Computed values

Compound, Theory, Remark, "a-axis lattice thermal conductivity at 300 K (r2SCAN, phonon BTE) [W/(m K)]", "Lattice contribution to the thermal conductivity along b at 300 K (Boltzmann transport, r2SCAN meta-GGA) [W/(m K)]", c-axis κ_lat at 300 K from first-principles Boltzmann transport (r²SCAN) [W/(m K)], "κ_L (avg., isotopically pure, 300 K, r2SCAN-BTE) [W/(m K)]", "Lattice thermal conductivity along the most conductive direction at 300 K (BTE, r2SCAN) [W/(m K)]"
pyroxene LiGe2VO6, r2SCAN meta-GGA, without scattering by spins, 3.55, 4.15, 4.16, 3.91, 4.20